First-principles data

AuAl (P4/nmm, tetragonal)
functional: HSEsol
DOS within ~0.4 eV of E$_F$: 0.233 states/eV per atom

Sc$_2$S$_2$Te (Immm, orthorhombic), (100) biaxial strain, ε = +3%
functional: DFT (r2SCAN)
calculated energy gap: 0.99 eV

AlHfNbO$_6$ (P$\bar{3}$1c, trigonal)
functional: DFT (PBEsol)
Debye temperature Θ$_D$ from the average sound velocity: 586.8 K

La$_2$TaNbSe$_8$ (C2, monoclinic), constrained to the Lu$_2$TaNbSe$_8$ lattice
functional: DFT (PBEsol)
calculated energy gap: 0.00 eV

LaCu$_2$Si$_2$ (Fmmm, orthorhombic)
functional: PET-OMAD-S (machine-learned potential)
G$_H$: 63.66 GPa
modulus of elasticity (Hill average): 159.0 GPa
maximum zone-centre phonon frequency ω$_{max}$ of the modelled cell: 374.4 cm^-1
VRH Poisson's ratio: 0.249
longitudinal wave velocity of the polycrystalline aggregate: 5.423 km s⁻¹
polycrystalline shear wave velocity: 3.135 km s⁻¹

HfTi$_4$S$_4$Se$_6$ (P3m1, trigonal)
functional: HSE06+D3(BJ)
mean atomic volume: 19.9 Å³ per atom

Ti$_3$Ir$_2$NiZn$_3$ (P$\bar{6}$2m, hexagonal), constrained to the Ti$_3$Ir$_2$NiAl$_3$ lattice
functional: DFT (PBEsol)
intrinsic resistivity at 300 K: 112.1 μΩ cm

HfPdNi2Ge2 (P4mm)
functional: vdW-DF2
DOS within ~0.2 eV of E$_F$: 1.000 states/eV per atom